monoclinic Sn3AlLu2O6 (C2/m, #12)
functional: MACE-MPA-0 (machine-learned potential)
remark: without LO-TO splitting
maximum zone-center phonon frequency (no LO-TO splitting): 486 1/cm

monoclinic ordered Cd0.4Zn0.6O (Cm, #8), -2.4% [100] uniaxial strain
functional: DFT-PBEsol
remark: without LO-TO splitting
maximum zone-center phonon frequency (no LO-TO splitting): 543 1/cm